First-principles data

Compound	Symmetry	System	Method	DOS within ~0.4 eV of EF [states/eV per atom]
PbSi2Ge3	P3m1	neutral Ge-on-Pb antisite, 24-atom cell	r2SCAN	0.122
palladium nickel germanide PdNiGe	No. 31	neutral palladium vacancy (VPd) (site 2 of 2), 24 atoms per supercell	PBEsol	0.433
hafnium zirconium nitride HfZrN2	No. 123	-	PBEsol	0.301
palladium platinum arsenide PdPtAs4	No. 14	-	LAK	0.110
Ti5C2N3	No. 12	-	PBEsol	0.330
WSiC2	R3m	P substituting for C (3-fold site), 25% P	PBE	0.496
SrPt2 intermetallic	No. 227	substitutional gallium on the platinum site (GaPt), site fraction 1/16	PBE	0.508
hafnium zirconium nitride Hf2Zr3N5	No. 12	substitutional carbon on the nitrogen site (CN) (site 1 of 3), doped with 20% carbon	PBE	0.285
tungsten mononitride	No. 186	substitutional sulfur on the nitrogen site (SN), site fraction 1/18	PBE	0.560
cobalt nickel boride CoNiB2	No. 38	neutral boron vacancy (VB) (site 1 of 2), 24 atoms per supercell	PBE	0.489
yttrium silicide Y5Si3	No. 193	-	PBEsol	0.677
cobalt nickel silicide CoNiSi4	No. 123	substitutional zinc on the cobalt site (ZnCo), site fraction 1/4	LDA	0.262